Computed values

Q: What does TASK give for a Zn vacancy with added H near the interface of amorphous Al2O3 on ZnO(11-20) (ZnO side of interface 1, d = 2.3 Å) (remark: one site in one model; the same calculation in HSE06 missed its lab check)?
A: The thermodynamic charge-state transition energy (0/-1) from the valence band top of ZnO is 0.09 eV.